Calculated properties

1. Rb2PmYSe4 in P2/m: r2SCAN+rVV10 E_f -2.03 eV atom⁻¹
2. Sn2ClF3 in P21/m: r2SCAN+rVV10 E_f -2.13 eV atom⁻¹
3. AgKSO4 in P31c, #159: r²SCAN E_f -1.49 eV atom⁻¹
4. Bi4Zr5 in I4/m, #87: r2SCAN+rVV10 E_f -0.41 eV atom⁻¹
5. Ac(BH4)3 in Fm-3c: r²SCAN E_f -0.36 eV atom⁻¹
6. Ag6(PF6)F6 in R-3: r²SCAN E_f -1.70 eV atom⁻¹
7. Sn2PtRh3 in Pmc2_1, #26: r²SCAN E_f -0.39 eV atom⁻¹
8. HfMgY2 in P4/mmm, #123: r²SCAN E_f 0.04 eV atom⁻¹
9. MgHgS2O8 in C2/m, #12: r²SCAN E_f -1.64 eV atom⁻¹
10. NH4CdPO4·H2O in Pnma: r2SCAN+rVV10 E_f -1.34 eV atom⁻¹
11. CrCuNaS3 in P2_1/m, #11: r²SCAN E_f -0.87 eV atom⁻¹
12. SnGa6Sr12 in Im-3, #204: r²SCAN E_f -0.37 eV atom⁻¹
13. TiTa8 in I4/mmm: r²SCAN E_f 0.03 eV atom⁻¹
14. C12H19Cl2N3OPd in P-1, #2: r2SCAN+rVV10 E_f -0.21 eV atom⁻¹
15. SrNaP3O9 in P-1, #2: r²SCAN E_f -2.63 eV atom⁻¹
16. KCrCO7P in P2_1, #4: r2SCAN+U E_f -2.11 eV atom⁻¹
17. Ni3Zr in R-3m, #166: r²SCAN E_f -0.44 eV atom⁻¹
18. Tl2LiRb3F9 in P-3m1, #164: r²SCAN E_f -2.54 eV atom⁻¹
19. BiInAg in F-43m, #216: r2SCAN+rVV10 E_f 0.07 eV atom⁻¹
20. AgCrO4 in P21/c: r2SCAN+rVV10 E_f -1.23 eV atom⁻¹
21. CuPtLaGe2 in I-4m2, #119: r²SCAN E_f -0.79 eV atom⁻¹
22. Co5CuSe8 in F-43m, #216: r²SCAN E_f -0.35 eV atom⁻¹
23. LuF3 in P-3m1: r²SCAN E_f -4.33 eV atom⁻¹ [experimental value: LuF3 (Pnma): formation enthalpy = -4.353 eV/atom]
24. YCa2S3 in Immm, #71: r²SCAN E_f -2.38 eV atom⁻¹
25. BiAu2Ca in Fm-3m, #225: r²SCAN E_f -0.51 eV atom⁻¹
26. Fe3MnP4 in Pm, #6: r²SCAN E_f -0.45 eV atom⁻¹
27. C14H9Fe2O7PS2 in P-1, #2: r2SCAN+rVV10 E_f -0.40 eV atom⁻¹
28. SnCaLi in P-6m2, #187: r²SCAN E_f -0.64 eV atom⁻¹
29. Cr8InCd3S16 in R3m, #160: r²SCAN E_f -0.99 eV atom⁻¹
30. RhEu2La in Cmcm, #63: r²SCAN E_f -0.41 eV atom⁻¹
31. Al2Pt2Pd in P4/mbm, #127: r²SCAN E_f -0.91 eV atom⁻¹
32. ThCrSrN4 in P2_1/m, #11: r²SCAN E_f -1.22 eV atom⁻¹